Calculated properties

* wurtzite zinc(II) oxide (P6_3mc, #186), Ni substitutional on Zn (Ni_{Zn}), charge 0, spin 1, about Cs symmetry, nucleus: Ni with 4 O at 1.96 to 1.99 Å, part of the defect and with the most spin: DD-PBE0 on HSE06 geometries (remark: transition-metal guests' couplings missed their lab check; the orbital term is left out, and may be large) ⁶¹Ni anisotropic hyperfine coupling (A∥ − A_iso)/2 11.3 MHz